Computed values

| Formula | Case | Functional | Remark | Adsorption energy of the intact molecule, negative when bound [eV] |
|---|---|---|---|---|
| methylated amorphous SiO2 (a model of SiOCH), with 2.8 Si-CH3 and 1.4 OH per nm² | dicarbonyl(cyclopentadienyl)cobalt adsorbed on a full inhibitor layer of bis(dimethylamino)dimethylsilane (bound by SiMe2(NMe2)2 + H* → SiC4H12N* + C2H7N; 0.7 per nm²), 1.45 nm² cell | HSE06-D3(BJ)//r2SCAN+rVV10 | not checked against measurements; one patch of a glass that a learned potential made; the slab may have a lower form | -0.61 |